## amorphous In-Ga-Zn oxide (In:Ga:Zn = 1:1:2), O atom (neighbours Ga at 1.94 Å (which has 4 O), In at 2.10 Å (5 O), In at 2.16 Å (6 O); 1.68 Å from the defect) at an O vacancy (charge +2; the missing O was bonded to 4 In; nearest metals In at 2.3 Å, In at 2.4 Å, In at 2.4 Å, Zn at 2.8 Å and In at 3.3 Å)
LAK on r2SCAN geometries results
remark: such values missed their lab check; a learned potential made the glass; includes a lasting rearrangement of the glass; the sign means little, as η is near 1
electric quadrupole coupling constant C_Q of the O-17 nucleus: 2.47 MHz
ηQ: 0.95

## a-In-Ga-O (cation ratio In:Ga = 1:5), O atom (bonded to 1 In and 2 Ga at 1.84 to 2.15 Å), defect-free, quenched sample 3
r2SCAN meta-GGA results
remark: such values missed their lab check; a learned potential made the glass
electric quadrupole coupling constant C_Q of the O-17 nucleus: 5.42 MHz
ηQ: 0.16

## a-InGaZnO (In:Ga:Zn = 3:2:1), O atom (bonded to 2 In and 1 Ga at 1.82 to 2.05 Å), defect-free, quenched sample 8
r2SCAN meta-GGA results
remark: such values missed their lab check; a learned potential made the glass
electric quadrupole coupling constant C_Q of the O-17 nucleus: 4.50 MHz
ηQ: 0.63

## a-In-Zn-O (cation ratio In:Zn = 5:1), O atom (bonded to 4 In at 2.14 to 2.19 Å), defect-free, quenched sample 5
r2SCAN meta-GGA results
remark: such values missed their lab check; a learned potential made the glass
electric quadrupole coupling constant C_Q of the O-17 nucleus: 1.46 MHz
ηQ: 0.74

## a-InGaZnO (In:Ga:Zn = 5:1:6), O atom (bonded to 1 In and 3 Zn; 2.97 Å from the defect) at interstitial H (charge -1; as H on metal; nearest metals Zn at 1.7 Å, Zn at 1.8 Å, Zn at 2.9 Å, Zn at 2.9 Å and In at 3.1 Å)
LAK on r2SCAN geometries results
remark: such values missed their lab check; a learned potential made the glass; usually not the lowest form at this charge
electric quadrupole coupling constant C_Q of the O-17 nucleus: 2.64 MHz

## amorphous In-Ga-Zn oxide (In:Ga:Zn = 1:3:6), O atom (bonded to 2 In and 2 Zn at 1.98 to 2.33 Å), defect-free, quenched sample 5
r2SCAN meta-GGA results
remark: such values missed their lab check; a learned potential made the glass
electric quadrupole coupling constant C_Q of the O-17 nucleus: 3.94 MHz
ηQ: 0.80

## a-Ga-Zn-O (cation ratio Ga:Zn = 2:1), O atom (of a hydroxyl; neighbours Ga at 1.93 Å (which has 5 O), Zn at 2.08 Å (5 O), Zn at 2.16 Å (5 O); H at 0.973 Å; 0.97 Å from the defect) at interstitial H (charge +1; as a hydroxyl; nearest metals Zn at 2.4 Å, Ga at 2.4 Å, Ga at 2.5 Å, Zn at 2.6 Å and Ga at 2.7 Å)
LAK on r2SCAN geometries results
remark: such values missed their lab check; a learned potential made the glass
electric quadrupole coupling constant C_Q of the O-17 nucleus: -5.54 MHz
ηQ: 0.76

## a-Ga-Zn-O (cation ratio Ga:Zn = 1:1), O atom (bonded to 1 Ga and 3 Zn; 2.28 Å from the defect) at interstitial H (charge -1; as H on metal; nearest metals Ga at 1.5 Å, Zn at 2.1 Å, Ga at 2.7 Å, Zn at 2.9 Å and Ga at 3.1 Å)
r2SCAN meta-GGA results
remark: such values missed their lab check; a learned potential made the glass; usually not the lowest form at this charge; includes a lasting rearrangement of the glass; the sign means little, as η is near 1
electric quadrupole coupling constant C_Q of the O-17 nucleus: 2.25 MHz
ηQ: 0.90